Task: estimate the r2SCAN+rVV10 result for a Hf atom (in Cl3Hf; bonded to 3 Cl, and to Si of the surface) of the adsorbed product of the step Si-H* + HfCl4 → Si-HfCl3* + HCl on Si(100)-(2×1), with one H on each dimer atom (coverage 0.85 per nm²) (remark: the product may have lower forms).
Answer: shortest Hf–Cl bond 2.30 Å, longest Hf–Cl bond length 2.31 Å, adsorbate–surface Hf–Si bond length 2.65 Å and height above the topmost non-hydrogen atom of the adsorbate-free surface 2.6 Å

Task: estimate the harmonic transition-state theory on optB88-vdW//rev-vdW-DF2 result for the reaction Ta((CH3)3CN)(NH)* → Ta((CH3)3CN)N* + H* on N-terminated ε-TaN(10-11) (remark: the same calculation in rev-vdW-DF2 missed its lab check on barriers).
Answer: decadic logarithm of the forward rate coefficient in s⁻¹ at 200 °C 3.8, decadic logarithm of the forward rate coefficient in s⁻¹ at 300 °C 5.3, decadic logarithm of the forward rate coefficient in s⁻¹ at 400 °C 6.4 and 300 °C reverse rate constant per site at unit coverages, log10(k/s⁻¹) -0.9

Q: What does DFT (r2SCAN) give for Cr migration by the vacancy mechanism in CuAl2 in I4/mcm (on Al's site, paired with a vacancy of Al) (remark: not checked against measurements; an upper bound; activation energies built on it missed their lab check)?
A: The activation energy for migration within the (110) plane is 1.02 eV, the upper bound on the migration barrier for three-dimensional diffusion is 1.68 eV and the highest saddle-point energy for solute jumps, relative to the most stable solute–vacancy pair is 0.97 eV.

Task: estimate the ωB97M-V/C-PCM//B3LYP-D4 with no outer waters and a literature proton hydration energy result for the aqueous equilibrium [CaCl(H2O)6]⁺ ⇌ [CaCl(OH)(H2O)5] + H⁺ (remark: the same calculation in ωB97M-V/SMD missed its lab check).
Answer: −log₁₀ K$_a$ (T = 25 °C) 12.6

Task: estimate the DFT (r2SCAN) result for the I2 stacking fault on (0001) in a random wurtzite Ga0.833Sc0.167N alloy (without segregation) (remark: this method missed its lab check).
Answer: γ$_{SF}$ 140 mJ/m²

Task: estimate the transition-state theory on rev-vdW-DF2//r2SCAN+rVV10 result for MoCl5 adsorbed on a full inhibitor layer of diethyl disulfide (bound by Et2S2 → 2 C2H5S*; 2.6 per nm²) on clean (110) surface of molybdenum (at a gas pressure of 10 Pa, in a 1.54 nm² simulation cell) (remark: not checked against measurements; the adsorbed precursor is ionized, so this holds only at about one per cell; with estimated vibrations).
Answer: base-10 logarithm of the equilibrium fractional coverage of the intact adsorbate at 400 °C, without reactions -0.1

Q: What does r2SCAN+rVV10 give for Zn-Hf co-doped wurtzite GaN with 8.33% Zn and 8.33% Hf on the cation sites (zero stress, single Ga$_{40}$Zn$_4$Hf$_4$N$_{48}$ SQS, monodomain state) (remark: not checked against measurements)?
A: The elastic constant C$_{11}$ is 330 GPa, the elastic constant C$_{12}$ is 139 GPa, the elastic constant C$_{13}$ is 109 GPa, the elastic constant C$_{33}$ is 336 GPa and the elastic constant C$_{44}$ is 86 GPa.

Q: What does ωB97M-V/SMD//B3LYP-D4 with 12 explicit outer waters plus a DLPNO-CCSD(T) correction found without them give for the aqueous equilibrium [SiO(OH)3]⁻ + H4SiO4 ⇌ [Si(H2SiO4)(OH)3]⁻ + H2O (ligand, in any protonation state: silicate) (remark: not checked against measurements, and ωB97M-V/SMD's mean absolute error on binding constants is 1.8 log units)?
A: The log K at 25 °C is 2.3.

Q: What does DFT (r2SCAN) give for F on O's site in amorphous InGaZnO4 of low density (5.24 g/cm³) (at an O site originally bonded to Ga at 1.86 Å, Ga at 1.90 Å, Zn at 2.03 Å, Zn at 2.27 Å) (remark: a learned potential made the glass; not checked against measurements; one site in one model; the ion has left its site, so it's more like an interstitial near a neutral vacancy)?
A: The transition level (+/-) below E$_c$ is -0.49 eV.

Task: estimate the r2SCAN+rVV10 result for the reaction [C2HN3]H* + RuO4 → [C2HN3]ORuO2(OH)* at a full inhibitor layer of 1,2,4-triazole (bound by triazole + NH2* → C2H2N3* + NH3; 3.4 per nm²) on amorphous Si3N4 with 4.3 NH2 and 4.3 NH per nm² (1.16 nm² cell) (remark: one patch of a glass that a learned potential made; the slab has a lower form).
Answer: Bader partial charge on the reacting C atom in the transition-state structure 1.00 e and Bader partial charge on the reacting H atom in the transition-state structure 0.27 e

Q: What does harmonic transition-state theory on r2SCAN+rVV10//rev-vdW-DF2 give for CH$_2$C* dissociation into CH$_2$* and C* on Ru(0001) (remark: the same calculation in rev-vdW-DF2 missed its lab check on barriers)?
A: The decadic logarithm of the forward rate coefficient in s⁻¹ at 200 °C is -1.9, the decadic logarithm of the forward rate coefficient in s⁻¹ at 300 °C is 0.8, the decadic logarithm of the forward rate coefficient in s⁻¹ at 400 °C is 2.6 and the 300 °C reverse rate constant per site at unit coverages, log10(k/s⁻¹) is 0.4.

Q: What does r2SCAN ΔSCF give for an O atom (bonded to 3 Ti at 1.99 to 2.13 Å and 1 Zr at 2.03 Å; 1.1 Å outside the electrode's outer plane that the polarization points towards) in a stack of TiN(111)–Hf$_{0.5}$Zr$_{0.5}$O$_2$–TiN(111) sandwich structure with Hf$_{0.5}$Zr$_{0.5}$O$_2$ in the orthorhombic phase (remark: atoms' shifts narrowly missed their lab check; one small model of the interface; the stack's own moments are left out; the oxide's binding energies are probably too high)?
A: The Fermi-level-referenced O 1s binding energy (calibrated with one measured line) is 531.08 eV.

Task: estimate the PBEsol (partly with r2SCAN force constants) + T-matrix and Boltzmann transport result for the $\mathrm{Ga_{Si}}$ defect in 3C-SiC in F$\bar{4}$3m, #216 (charge state -1, free-carrier scattering neglected, defect concentration 1 × 10²⁰ cm⁻³, T = 300 K, RTA) (remark: the same calculation in r2SCAN missed its lab check on dopants that give free carriers; the defect's scattering is probably a little low; may not be converged in the phonon mesh).
Answer: phonon frequency at 50% cumulative lattice thermal conductivity 2.9 THz and phonon mean free path (MFP) at which cumulative κ reaches 50% of the total 870 nm

Task: estimate the DFT (PBEsol) result for B at the coincidence interface of Ru(0001) with Ti-terminated TiN(111) (one solute atom per 1.01 nm², matched at 16:13 surface cells, rotated by 13.9°, TiN strained by 0.3% and 0.3%) (remark: the same calculation in r2SCAN missed its lab check; an idealized interface, with no sites tried inside the TiN; the conductor would break within itself first).
Answer: Rice-Wang ΔW$_{sep}$ per solute, solute retained on the cleaved TiN surface (< 0 embrittling) 0.88 eV

Task: estimate the HSE06-D3(BJ)//r2SCAN+rVV10 result for the reaction O-H* + MoO2(acac)2 → O-MoO(OH)(acac)2* (MoO2(acac)2 = bis(acetylacetonato)dioxomolybdenum) on a-TiO$_2$ slab with 4.1 surface OH per nm² (simulation cell cross-section 1.46 nm²) (remark: r2SCAN+rVV10 missed its lab check on barriers; a higher saddle may lie on the way; a lower path may exist; one patch of a glass that a learned potential made).
Answer: TS energy relative to separated reactants -0.56 eV

Task: estimate the a collision-limit estimate on r2SCAN-D4//PBE0-D3(BJ) result for the gas-phase reaction TeHCl → TeCl + H (remark: not checked against measurements; spin-orbit coupling is treated only roughly).
Answer: upper-bound log10 k(p→∞) at 200 °C, with k in s⁻¹ -11.8, upper-bound log10 k(p→∞) at 300 °C, with k in s⁻¹ -7.0 and upper-bound log10 k(p→∞) at 400 °C, with k in s⁻¹ -3.7

Task: estimate the DFT (PBEsol) result for HfO$_2$:Al (6.25 cat%) in the monoclinic P21/c phase with compensating V_O on 1.56% of sites (in-plane cell vectors of the polar phase's (001) plane scaled by +2% biaxial strain, own orientation of lowest energy, one special quasi-random Hf$_{30}$Al$_2$O$_{63}$ cell) (remark: not checked against measurements).
Answer: film energy relative to the polar orthorhombic phase (Pca2_1) film -86.1 meV per formula unit

Q: What does DFT (LDA) give for layered hexagonal (held flat) ZnO with uncompensated vacancies on 4.17% of the O sites (stress-free, Zn48O46 cell) (remark: not checked against measurements)?
A: The lattice constant a is 3.344 Å and the c is 4.441 Å.

Q: What does HSE06 ΔSCF give for an O atom (bonded to 3 Si at 1.77 to 1.96 Å; 2.0 Å from the defect's centre; 1.0 Å into the amorphous SiO2 from the Si/SiO2 interface at the channel's upper face) at a Si dangling bond (backed by three Si, a centre of the Pb family) (charge +1; 0.5 Å into the Si from the Si/SiO2 interface at the channel's upper face) in a stack of HfO$_2$/SiO$_2$/Si(110) (remark: atoms' shifts narrowly missed their lab check; one small model of the interface)?
A: The O 1s binding energy shift with respect to the same atom without the defect is 1.65 eV.

Task: estimate the LAK ΔSCF on r2SCAN geometries result for an O atom (of a hydroxyl; neighbours Zn at 2.00 Å (which has 4 O), Zn at 2.07 Å (4 O), In at 2.22 Å (5 O); H at 0.983 Å; 0.98 Å from the defect) at an O vacancy holding two H (charge +2; as one H on metal and a hydroxyl; the missing O was bonded to 1 In and 3 Zn; nearest metals Zn at 1.9 Å, Zn at 2.2 Å, In at 2.3 Å, Zn at 2.8 Å and Zn at 3.1 Å) in a-In-Zn-O (cation ratio In:Zn = 1:5) (remark: a learned potential made the glass; without the cell's charged background, about 0.2 eV higher per unit of positive charge).
Answer: O 1s binding energy relative to the average for oxygen in the defect-free film 2.27 eV

Task: estimate the a collision-limit estimate on PBE0-D3(BJ) result for the gas-phase reaction AsMe2(SiMe3) → AsMe2 + SiMe3 (remark: not checked against measurements).
Answer: upper-bound log10 k(p→∞) at 200 °C, with k in s⁻¹ -10.6, upper-bound log10 k(p→∞) at 300 °C, with k in s⁻¹ -5.5 and upper-bound log10 k(p→∞) at 400 °C, with k in s⁻¹ -1.9

Task: estimate the DLPNO-CCSD(T)/CBS//B3LYP-D4 plus ωB97M-V/SMD solvation result for F⁻-induced Si–N bond scission in Si(OH)$_3$-NH$_2$ (a cluster representing silicon nitride) in water (no further explicit waters, etchant at 1 mol/L, associative path) (remark: this method missed its lab check; in ωB97M-V/SMD it lies below a neighboring minimum, so is no barrier from that side; with so few waters the separated reactants lie too high, so the etchant seems too reactive).
Answer: ΔG‡(TS2) with respect to the separated reactants for Si–N bond scission at 25 °C -28.0 kJ/mol

Q: What does CCSD(T)//ωB97X-D3(BJ) give for the electron-attachment-induced cleavage of vapor-phase RuO$_3$F into neutral RuO$_3$ and the atomic fluorine anion (remark: not checked against measurements; some of this molecule's thresholds have a large triples correction)?
A: The thermodynamic energy threshold E$_{thr}$ at 0 K is -0.57 eV.

Q: What does r2SCAN+rVV10 give for the reaction [C2H3O2]* + Hf(NEtMe)4 → NEtMe* + [C2H3O2]Hf(NEtMe)3 (Hf(NEtMe)4 = tetrakis(ethylmethylamido)hafnium) at a full inhibitor layer of acetic acid (bound by AcOH + OH* → C2H3O2* + H2O; 3.4 per nm²), less one molecule per cell, on a-SiO$_2$ slab with 4.1 surface OH per nm² (simulation cell cross-section 1.45 nm²) (remark: not checked against measurements; one patch of a glass that a learned potential made; the slab has a lower form)?
A: The adsorbed-product state energy with respect to the isolated reactants is -1.61 eV and the ΔE$_r$ for non-interacting reactants going to non-interacting products is -0.73 eV.

Q: What does hybrid DFT (HSE06) give for the Mg-for-In substitution with H introduced near the bixbyite In$_2$O$_3$(001)/amorphous Al$_2$O$_3$ heterointerface (in bixbyite In$_2$O$_3$, 3.8 Å from interface 1) (remark: one site in one model; not checked against measurements)?
A: The ΔE$_{pass}$ (vs. molecular H$_2$, E$_F$ at bixbyite In$_2$O$_3$ midgap, negative if exothermic) is -2.11 eV.

Task: estimate the r2SCAN+rVV10 result for hydroxylated bixbyite In2O3(111), with 3.4 bridging OH per nm², after replacing 1.1 OH per nm² by Cl (1.78 nm² cell).
Answer: VBM of the upper half of the slab vs. vacuum -6.47 eV and E$_{LUMO}$ − E$_{vac}$ for the upper half of the slab -4.66 eV

Q: What does hybrid DFT (HSE06) give for a Ge dangling bond (backed by two Ge and one O) near the interface of Al2O3 on Ge(001) (0.8 Å into the Ge from interface 1, the upper (001) face of Ge against Al2O3) (remark: one site in one model; one charge is only metastable; this method failed its lab check on Si and SiC)?
A: The E − E$_v$ of Ge for the vertical +1 → 0 transition is 0.05 eV, the E$_{rel}$ (q: +1 → 0, after the vertical transition) is 0.40 eV and the ΔQ (+1/0) is 3.9 amu^½ Å.

Task: estimate the DFT (PBEsol) result for La$_2$Ni$_5$B$_4$ in C2/m, #12 (r2SCAN-optimized geometry with lattice parameters b < c < a).
Answer: mean Fermi velocity v$_F$ 3.05 ×10⁵ m/s

Task: estimate the a mean-field microkinetic model on RPBE//rev-vdW-DF2 (worse than guessing on published processes) result for thermal ALD of PtSi on Si-terminated PtSi(011) (axes b < a < c) from PtCl2(CO)2, then Si2Cl6, then H2 (doses: 10 Pa for 2 s then 100 Pa for 10 s then 100 Pa for 10 s, with 5 s purges) (remark: this model missed its lab check; growth from the precursor alone may be false; the model has no sink for the precursor's carbon, so any that stays limits growth; some by-products' volatility is assumed; saturation is unsure, as dense layers rebuild the surface; no growth of PtSi; that may be false, as this functional puts deposition too far uphill; not yet steady).
Answer: net growth per cycle (GPC) of Pt at 100 °C 0.00 atoms/nm², net growth per cycle (GPC) of Si at 100 °C -0.0091 atoms/nm², net growth per cycle (GPC) of Pt at 300 °C 0.00 atoms/nm², net growth per cycle (GPC) of Si at 300 °C 0.00 atoms/nm², net growth per cycle (GPC) of Pt at 400 °C 0.13 atoms/nm² and net growth per cycle (GPC) of Si at 400 °C 0.00 atoms/nm²

Q: What does rev-vdW-DF2 give for the elementary step H$_2$O* → OH* + H* on F-covered Ir(111) with 13.6 preadsorbed F atoms per nm² (cell cross-section 1.03 nm^2) (remark: not checked against measurements)?
A: The ΔE$_{rxn}$ (species adsorbed separately) is 1.32 eV.

Q: What does RPBE on rescaled r2SCAN geometries give for a free-standing [110] nanowire (d = 0.55 nm) of Ag in Fm$\bar{3}$m, #225 (4 atoms per unit cell, T = 300 K, transport along the wire axis) (remark: not checked against measurements)?
A: The ballistic quantum conductance at ΔE$_F$ = -0.2 eV is 3.00 G₀, the ballistic quantum conductance at ΔE$_F$ = -0.1 eV is 3.00 G₀, the ballistic quantum conductance at ΔE$_F$ = +0.1 eV is 3.00 G₀ and the ballistic quantum conductance at ΔE$_F$ = +0.2 eV is 3.04 G₀.

Q: What does DFT (r2SCAN) give for La$_2$O$_3$ in P$\bar{3}$m1, #164 (A-type structure, in tension along [10-10], other stresses relaxed)?
A: The length of the most stretched La–O bond at 12.5% tensile strain is 3.307 Å, the length of the most stretched La–O bond at 15% tensile strain is 3.421 Å, the length of the most stretched La–O bond at 17.5% tensile strain is 3.528 Å, the length of the most stretched La–O bond at 20% tensile strain is 3.616 Å, the length of the most stretched La–O bond at 22.5% tensile strain is 3.675 Å and the length of the most stretched La–O bond at 24% tensile strain is 3.685 Å.